Computed values

cubic perovskite F3MgRb in Pm-3m, neutral vacant magnesium site (Va(Mg)), 35-atom cell / PBE / total spin moment ms of the cell 2 μ_B / highest spin moment of any atom 0.188 μ_B
In2AlNSb2 in I-4m2, (100) surface, 4.1 Å film / PBEsol / avg. NN distance rNN 2.364 Å / z_max − z_min of the slab's atomic positions 4.666 Å / minimum interatomic distance 2.047 Å